Simulation summary

When Ag6 Sn1 Te4 [Fmm2] is calculated with r2SCAN+rVV10, the orbital-resolved DOS at E_F for Ag 4d (eV⁻¹ per Ag atom) is 0.002, the orbital-resolved DOS at E_F for Sn 5s (eV⁻¹ per Sn atom) is 0.004, the orbital-resolved DOS at E_F for Sn 5p (eV⁻¹ per Sn atom) is 0.004, the orbital-resolved DOS at E_F for Te 5s (eV⁻¹ per Te atom) is 0.001 and the orbital-resolved DOS at E_F for Te 5p (eV⁻¹ per Te atom) is 0.011.
We ran DFT-r2SCAN on Ga3 Pt2 Y1 [C2/m] and found that its occupation n_4d per Y atom is 1.9, its DOS-weighted average of E − E_F over occupied Y 4d states is -2.65 eV, its occupation n_5d per Pt atom is 8.9, its DOS-weighted average of E − E_F over occupied Pt 5d states is -3.85 eV, its occupation n_4s per Ga atom is 1.1 and its DOS-weighted average of E − E_F over occupied Ga 4s states is -7.16 eV.
We ran r2SCAN+rVV10 on Sr4Ag3Bi8 [P-4m2] and found that its wavelength of the reflectance dip is 460 nm and its reflectivity at the dip is 21 %.
When NaEuTl2 [Fm-3m] is calculated with DFT-r2SCAN, the mean Bader atomic volume of sodium is 9.9 Å^3, the mean Bader atomic volume of europium is 23.0 Å^3 and the mean Bader atomic volume of thallium is 40.3 Å^3.
We ran r2SCAN+rVV10 on Bi2 Ga1 La1 [P4/mmm] and found that its NN Ga–Bi separation is 3.40 Å and its NN La–Bi separation is 3.40 Å.
When Au3 Bi1 Pd4 [I4/mmm] is calculated with DFT-r2SCAN, the formation energy from the elements is -0.16 eV atom⁻¹.
When Fe2 Pt9 Ru1 [P4/mmm] is calculated with DFT-r2SCAN, the average Bader charge of Fe is 1.05 e, the average Bader charge of Ru is 0.57 e and the average Bader charge of Pt is -0.30 e.
We ran r2SCAN+rVV10 on Br6 Ca1 Sn2 [C2/m] and found that its hole effective mass along b is 0.73 m0, its hole effective mass m_h* at 2° from [100] is 0.98 m0 and its hole effective mass at 2° from the normal to the ab plane is 12 m0.
When SrAu9Al2 [I41/amd] is calculated with DFT-r2SCAN, the interband ε_2 averaged over 800–2500 nm is 55.
We ran DFT-r2SCAN on In1 Mg1 Sr1 Zn2 [Imm2] and found that its perceptual lightness L* is 82, its CIELAB a* is -4, its colour coordinate b* is 3 and its CIELAB chroma is 5.
We ran r2SCAN+rVV10 on C13H11NO4 [P-1] and found that its bulk modulus K is 13 GPa.
When CaMg4Pd15 [P4/mmm] is calculated with DFT-r2SCAN, the average Bader charge of Ca is 1.33 e, the average Bader charge of Mg is 1.62 e and the average Bader charge of Pd is -0.52 e.
When B2 Fe1 Ni8 [C2/m] is calculated with DFT-r2SCAN, the orbital-resolved DOS at E_F for Fe 3d (eV⁻¹ per Fe atom) is 0.35, the orbital-resolved DOS at E_F for Ni 3d (eV⁻¹ per Ni atom) is 0.78 and the orbital-resolved DOS at E_F for B 2p (eV⁻¹ per B atom) is 0.16.
When Ba3Zn3In8 [Immm] is calculated with DFT-r2SCAN, the optical reflectivity R at 450 nm is 65 %, the optical reflectivity R at 550 nm is 65 %, the optical reflectivity R at 633 nm is 66 % and the optical reflectivity R at 650 nm is 66 %.
We ran DFT-r2SCAN on Er1 Na1 O8 S2 [P21/m] and found that its bulk modulus K is 43 GPa.
When Ir1 Pd1 Rh1 [P-3m1] is calculated with DFT-r2SCAN, the imaginary dielectric function ε_2 (interband only) at 0.5 eV is 207, the imaginary dielectric function ε_2 (interband only) at 0.75 eV is 152, the imaginary dielectric function ε_2 (interband only) at 1 eV is 72, the imaginary dielectric function ε_2 (interband only) at 1.25 eV is 45, the imaginary dielectric function ε_2 (interband only) at 1.5 eV is 38 and the imaginary dielectric function ε_2 (interband only) at 2 eV is 27.